First-principles data

Calculations on the reaction HfCl4 → HfCl3* + Cl* at a full inhibitor layer of HCOOH (bound by HCOOH + OH* → CHO2* + H2O; 6.7 per nm²) on a-HfO₂ (6.7 OH/nm²) (in-plane cell area 1.19 nm²) with rev-vdW-DF2//r2SCAN+rVV10 (remark: not checked against measurements; one patch of a glass that a learned potential made; other bonds change too) yield an energy of the adsorbed products relative to the separated reactants of 0.53 eV.